Computed values

Calculations on trigonal Ta2VSiC4 [P3m1, #156] with RPA@r²SCAN yield an enthalpy of formation of 0.07 eV per atom.

With HISS, we obtain for MnGaSn [I4mm] a calculated energy gap of 0.00 eV.

With hybrid DFT (HSE06), we obtain for SrCaHf2N4 [P4mm] (+1.6% biaxial strain in the (001) plane, other dimensions held) a calculated energy gap of 2.63 eV.

With DFT (r2SCAN), we obtain for orthorhombic Ga3AlSb3N [Pmm2, #25] a density of states within about 0.4 eV of the Fermi energy of 0.109 states/eV per atom.

With SevenNet-l3i5 (machine-learned potential), we obtain for monoclinic ordered Sn3.5Ge3Si0.5Pb [Pm, #6] a G_H of 12.21 GPa, a Hill-averaged Young's modulus of 33.70 GPa, a highest zone-center phonon frequency of the computed cell of 338.0 cm^-1, a mixing energy relative to Sn7Ge6Si3 and Sn7Ge6Pb3 in the Pm structure of 15.84 meV/atom, a Poisson's ratio (Hill) of 0.380 and a polycrystalline P-wave velocity of 3.308 km/s.

With hybrid DFT (HSE06), we obtain for tetragonal Lu2ZrIn [P4/mmm, #123] an elastic tensor component C13 of 58.95 GPa, an elastic tensor component C33 of 85.12 GPa, an elastic tensor component C44 of 75.77 GPa, a Poisson's ratio (Hill) of 0.239, a polycrystalline P-wave velocity of 3.745 km/s and a transverse wave speed c_T in a polycrystalline solid of 2.194 km/s.

With HISS, we obtain for TiRh5 [Cmmm] a K_0 of 279 GPa.

With r²SCAN+D3(BJ)-ATM, we obtain for tetragonal BaAu2O4 [I41/a, #88] (uniaxial strain ∥ [001]: +2.4%, transverse dimensions constant) a calculated energy gap of 1.70 eV.